Calculated properties

Within r2SCAN+rVV10, SiAsSe (space group Pnna) is found to have a mean phonon frequency (Si) of 351 cm-1, a mean phonon frequency (As) of 169 cm-1 and a mean phonon frequency (Se) of 144 cm-1. Sr2InOsO6 (space group P21/c) was studied in r2SCAN, where its mean phonon frequency (Sr) equals 133 cm-1, its mean phonon frequency (In) equals 186 cm-1, its mean phonon frequency (Os) equals 197 cm-1 and its mean phonon frequency (O) equals 401 cm-1.